DFT results

Ge2Sb4Se3Te5 (space group Cm), sheet, 1 layer by HSE06@PBE (remark: doubtful) -> conduction band minimum below the vacuum level 5.02 eV
ferroelectric orthorhombic HfO2, (100) face, 7.8 Å film by r²SCAN -> conduction band minimum below the vacuum level 3.00 eV [expt.: HfO2 (phase not stated): electron affinity = 2.5 eV]
Na2LiN3O6 (space group Imm2, orthorhombic), (010) face, 10.3 Å film by r²SCAN+rVV10 -> conduction band minimum below the vacuum level 2.71 eV
karrooite (MgTi2O5) (space group Cmcm, orthorhombic), (001) face, 15.2 Å film by WC -> conduction band minimum below the vacuum level 4.17 eV